Computed values

## CoNiSn (space group P63/mmc), double counting: fixed, kelvin: 600
PBEsol+DMFT at 600 K with a fixed double counting, paramagnetic results
DMFT gap in the paramagnetic phase: 0.0 eV
ratio of the DMFT effective mass to the band mass: 1.6
coefficient of the T-linear electronic heat capacity per formula unit in DMFT: 8.4 mJ/(mol K²)
maximum single-axis long-lived local moment of the paramagnetic phase from DMFT: 0.3 Bohr magnetons
maximum root-mean-square z component of the instantaneous local moment in DMFT: 1.38 Bohr magnetons

## cesium thallium telluride CsTl₃Te₄ (space group I422)
hybrid DFT (HSE06) results
calculated Eg^dir: 1.41 eV

## Ba2TmOsO6 (space group Fm-3m)
DFT (r2SCAN) results
volume: 14 A^3/atom

## AgGaSeS (space group Pna2₁)
DFT (PBE) results
ρ_calc: 5.00 g/cm³
signed distance to the hull of all other phases (positive above): 2 meV/atom
energy of cohesion: 3.19 eV/atom

## Gd2BrCl3 (space group P3m1)
r2SCAN+rVV10 results
formation enthalpy: -2.3 eV/atom

## Nb₂BN (space group Cmcm)
DFT (r2SCAN) results
elastic shear modulus: 187 GPa
elastic modulus: 465 GPa

## MgMnSi₂O₆ (space group C2/c)
r2SCAN+U results
ρ_calc: 3.52 g/cm³
signed distance to the hull of all other phases (positive above): -11 meV/atom
experiment: MgMnSi2O6 (kanoite, P21/c): density = 3.66 g/cm³

## LiCrCl2F2 (space group P-421m)
r2SCAN+U results
formation enthalpy: -2.3 eV/atom

## intermetallic Fe₇Rh (space group P4/mmm)
DFT (r2SCAN) results
maximum local magnetic moment: 2.96 Bohr magnetons
spontaneous magnetization: 2.40 T
absolute spin polarisation at the Fermi level: 63 %
energy gain of the FM state over the most stable alternative spin configuration: 110 meV per magnetic atom

## SrOsOF₄ (space group C2/c)
a test of r2SCAN's magnetic order (no splitting calculated) results
HSE06-calculated average altermagnetic (AM) splitting of opposite-spin bands: 0.000 eV

## barium nickel antimonide BaNi₂Sb₂ (space group C2/m)
r2SCAN+rVV10 results
total magnetic moment per atom: 0.0 μB/atom

## LaOBr (space group P4/nmm)
hybrid DFT (HSE06) results
bulk modulus calculated with the HSE06 hybrid functional: 21 GPa
elastic shear modulus μ at the HSE06 level: 17 GPa
HSE06 Young's modulus: 41 GPa

## H₂Si₃O₅ (space group I4̄)
DFT (PBE) results
total magnetic moment per atom: 0.0 μB/atom

## manganese palladium arsenide Mn₂PdAs (space group P2₁/m)
DFT (r2SCAN) results
formation enthalpy: -0.4 eV/atom

## rubidium uranium oxide RbU₂O₆ (space group Pmc2₁)
DFT (r2SCAN) results
B0: 58 GPa

## lanthanum silicide LaSi₂ (space group P4₂/mmc)
DFT (r2SCAN) results
formation enthalpy: -0.7 eV/atom
experiment: LaSi2 (I41/amd): formation enthalpy = -44.4 kcal/mol (298 K)

## cesium platinum oxide CsPt₂O₃ (space group P3̄m1)
DD-r2SCANH with spin-orbit coupling results
calculated bandgap energy: 2.5 eV

## chromium ruthenium oxide CrRuO₄ (space group P2₁/m)
r2SCAN+U results
ρ_calc: 5.45 g/cm³
signed distance to the hull of all other phases (positive above): 91 meV/atom
D(EF): 0.24 per eV per atom

## intermetallic LaGa₂ (space group P6/mmm)
DFT (PBE) results
ρ_calc: 6.38 g/cm³
signed distance to the hull of all other phases (positive above): -67 meV/atom
energy of cohesion: 3.86 eV/atom
D(EF): 0.53 per eV per atom

## tin chloride SnCl₂ (space group P6₃/m)
r2SCAN+rVV10 results
total magnetic moment per atom: 0.0 μB/atom

## platinum rhodium oxide PtRh₂O₄ (space group Pmmn)
DFT (r2SCAN) results
volume: 12 A^3/atom

## magnesium aluminum selenide MgAl₂Se₄ (space group R3̄m)
DFT (PBE) results
ρ_calc: 3.52 g/cm³
energy of cohesion: 3.66 eV/atom

## iron vanadium oxide FeVO₃ (space group C2/m)
r2SCAN+rVV10 results
volume: 10 A^3/atom

## Li2MnO2 (space group P-3m1)
hybrid DFT (HSE06) results
calculated bandgap energy: 4.3 eV